Cs₂AuI (space group Cmcm) by GGA-PBEsol → transverse speed of sound in a polycrystal 1.013 km/s, elastic Debye temperature 92.97 K
CaLaAsSe (space group R3m) by TASK → electron effective mass 0.39 m_e
Ca₃Mg₂Al (space group P4/mmm) by GGA-PBEsol → lowest optical phonon at the zone centre (negative if imaginary) 90.64 cm⁻¹
SrCaZnN2 (space group I4mm) by MS1 → volume 17.8 Å³/atom